Computed values

With r²SCAN+rVV10, we obtain for Cl₆NPSi (space group P1̄, No. 2) a theoretical density of 2.19 g/cm3, an energy relative to the most stable decomposition products of 106 meV per atom and a crystal binding energy relative to isolated atoms of 3.41 eV/atom.
With r2SCAN, we obtain for Ba2ZnAlSi2 (space group Pmm2) a theoretical density of 4.29 g/cm3, an energy relative to the most stable decomposition products of -5 meV per atom, a crystal binding energy relative to isolated atoms of 3.55 eV/atom and a total DOS at the Fermi energy of 0.43 per eV per atom.
Calculations on BrF₄P (space group Cmcm, No. 63) with r²SCAN+D4 yield a theoretical density of 2.83 g/cm3 and an energy relative to the most stable decomposition products of 40 meV per atom.
Calculations on Na₂PPd (space group R3m, No. 160) with r2SCAN yield a theoretical density of 3.97 g/cm3, a crystal binding energy relative to isolated atoms of 2.86 eV/atom and a total DOS at the Fermi energy of 0.35 per eV per atom.
Calculations on FeSi-type AlPt with r2SCAN yield a theoretical density of 12.70 g/cm3, an energy relative to the most stable decomposition products of -82 meV per atom, a crystal binding energy relative to isolated atoms of 5.75 eV/atom and a total DOS at the Fermi energy of 0.14 per eV per atom. Experiment gives it a density of 12.8 g/cm³ (X-ray).
With PBE, we obtain for As₂Rb₂Si (space group Ibam, No. 72) a theoretical density of 3.46 g/cm3, an energy relative to the most stable decomposition products of -102 meV per atom and a crystal binding energy relative to isolated atoms of 2.86 eV/atom.
Calculations on Cs3NiO4 (space group I-42m) with r²SCAN+rVV10 yield a theoretical density of 4.64 g/cm3 and a crystal binding energy relative to isolated atoms of 3.49 eV/atom.
With r²SCAN+rVV10, we obtain for O₃Rb₃Y (space group C2/m, No. 12) a theoretical density of 4.01 g/cm3, an energy relative to the most stable decomposition products of 83 meV per atom and a crystal binding energy relative to isolated atoms of 4.32 eV/atom.
With PBE, we obtain for KLuOF2 (space group P4/mmm) a theoretical density of 5.31 g/cm3 and a crystal binding energy relative to isolated atoms of 5.31 eV/atom.
With r²SCAN+U, we obtain for Cl₉Cs₃W₂ (space group R3m, No. 160) a theoretical density of 4.21 g/cm3 and an energy relative to the most stable decomposition products of -12 meV per atom.
With r²SCAN+U, we obtain for F₇Mg₂Ni (space group P1̄, No. 2) a theoretical density of 3.63 g/cm3 and an energy relative to the most stable decomposition products of 40 meV per atom.
With r2SCAN, we obtain for ScAuSb (space group F-43m) a theoretical density of 8.63 g/cm3, a crystal binding energy relative to isolated atoms of 3.96 eV/atom and a total DOS at the Fermi energy of 0.796 per eV per atom.
Calculations on CrLi₄O₅ (space group F4̄3m, No. 216) with r²SCAN+U yield a theoretical density of 2.06 g/cm3 and an energy relative to the most stable decomposition products of 42 meV per atom.
With r2SCAN, we obtain for FeRh₂Zn (space group Fm3̄m, No. 225) a theoretical density of 10.24 g/cm3, an energy relative to the most stable decomposition products of -27 meV per atom, a crystal binding energy relative to isolated atoms of 4.65 eV/atom and a total DOS at the Fermi energy of 0.37 per eV per atom.
With r²SCAN+U, we obtain for ferrous orthotitanate (space group C2/m, No. 12) a theoretical density of 4.49 g/cm3 and an energy relative to the most stable decomposition products of 107 meV per atom. Measurements on Fe2TiO4 (ulvöspinel, Fd-3m) find a density of 4.8 g/cm³.
Calculations on caesium zirconium chloride (space group P3̄m1, No. 164) with r²SCAN+rVV10 yield a theoretical density of 3.52 g/cm3 and a crystal binding energy relative to isolated atoms of 4.11 eV/atom. Measurements on Cs2ZrCl6 (cubic, Fm-3m) find a density of 3.33 g/cm³.